Simulation summary

PBEsol predicts that Au-site Ni in δ-SnAu (1 in 16) (remark: doubtful) has an electronic DOS in a window of about ±0.4 eV centered on the Fermi energy of 0.324 states/eV per atom.
r2SCAN gives a neutral S vacancy (site 1 of 5) in Pb5ZnS5Te (space group P1) (24-atom cell, from the pure elements) a formation energy of 2.25 eV.
r2SCAN+D3(BJ) gives the (101) surface of IrO2 (space group P42/mnm) (10.3 Å film) a work function Φ of 5.34 eV.
HSE06 predicts that Ag2Ga2SSe3 (space group C2) has a heat of formation of -0.59 eV per atom.
PBEsol predicts that Co$_{2}$ZrY(110) (space group P4/mmm, tetragonal) (4.5 Å film) has a highest spin magnetic moment among all atomic sites of 0.000 μ_B.
r2SCAN predicts that S-site Br (3-fold site) in Chevrel-phase Mo$_{6}$SrS$_{8}$ (1 in 16) has an electronic DOS in a window of about ±0.4 eV centered on the Fermi energy of 0.446 states/eV per atom.
r2SCAN+SOC gives Zr-site W in NbZrHf$_{2}$N$_{4}$ (space group P$\bar{6}$m2, hexagonal) (1 in 4) an electronic DOS in a window of about ±0.4 eV centered on the Fermi energy of 0.340 states/eV per atom.
r2SCAN gives Ta-site In in CuAl2-type NiTa$_{2}$ (1 in 16) a substitutional energy of 0.80 eV.
HSE06 predicts that the neutral Pd vacancy (10-fold site) in Bi$_{2}$InPd$_{7}$Te$_{2}$ (space group I4/mmm, tetragonal) (24-atom cell, from the pure elements) (remark: doubtful: it includes the strain energy of another functional's geometry) has a formation energy of 1.37 eV.
HSE06 predicts that the (001) surface of La2GaN3 (space group C2/c) (17.8 Å film) has a calculated direct gap E$_{g}$,dir of 2.556 eV.
mBEEF predicts that the (110) surface of AgP3O8 (space group C2/m) (8.2 Å film) has a calculated direct gap E$_{g}$,dir of 3.761 eV.
r2SCAN gives Pt$_{3}$CoFe$_{2}$(110) (space group P2/m, monoclinic) (9.2 Å film) a ⟨d$_{NN}$⟩ of 2.557 Å, a film thickness t from the outermost nuclear positions of 8.321 Å and a closest atom–atom distance of 2.469 Å.
HSE06 gives a neutral Rb-on-K antisite in RbK2H2F (space group I4/mmm) (30-atom cell, from the pure elements) (remark: doubtful: it includes the strain energy of another functional's geometry) a formation energy of 0.13 eV.
r2SCAN+SOC gives Ga$_{4}$Pd$_{3}$Y (space group P4/mmm, tetragonal) an electronic DOS in a window of about ±0.4 eV centered on the Fermi energy of 0.454 states/eV per atom.
MS1 gives Mo substituting for W in WMn4Ru (space group F-43m) (1 in 4) (remark: doubtful: the average over energy may be far from the value at the Fermi level itself, and can even change the other way) an electronic DOS in a window of about ±0.4 eV centered on the Fermi energy of 1.082 states/eV per atom.
HISS predicts that trigonal Ge$_{4}$Sb$_{2}$Te$_{7}$ has a calculated largest eigenvalue gap in the neighborhood of the Fermi level of 0.644 eV and a calculated gap between the highest occupied and lowest unoccupied levels of 0.644 eV.
MACE-MPA-0 (machine-learned potential) gives a neutral O vacancy in Ba2MgPtO6 (space group Fm-3m) (30-atom cell, from the pure elements) a formation energy of 1.78 eV.
PBEsol predicts that SnRh$_{5}$(010) (space group Cmmm, orthorhombic) (17.4 Å film) has an electronic DOS in a window of about ±0.2 eV centered on the Fermi energy of 1.263 states/eV per atom.
mBEEF gives ThPtIn (space group P-62m) an electronic DOS in a window of about ±0.4 eV centered on the Fermi energy of 0.491 states/eV per atom.
BLYP predicts that the (11-20) surface of MgCN2 (space group R-3m) (6.5 Å film) (remark: doubtful: it includes the strain energy of another functional's geometry) has a surface energy per unit area of 0.48 J/m^2.
PBEsol+DMFT gives Sn$_{6}$Au$_{2}$Mn (space group Immm, orthorhombic) a largest screened d-shell local moment in the paramagnetic phase of 2.687 μ_B and a highest instantaneous on-site magnetic moment of the d electrons of 3.031 μ_B.
LDA gives the (100) surface of Hf2PtSi2 (space group P4/mbm) (12.6 Å film) an electronic DOS in a window of about ±0.2 eV centered on the Fermi energy of 0.457 states/eV per atom.
PET-OMat-S (machine-learned potential) gives the (100) surface of Mg8Pd2Sn3 (space group Cmmm) (13.0 Å film) a surface energy per unit area of 0.47 J/m^2.
PBEsol predicts that Al$_{2}$Y$_{3}$ (space group P4/mbm, tetragonal) has an electronic DOS in a window of about ±0.4 eV centered on the Fermi energy of 1.233 states/eV per atom.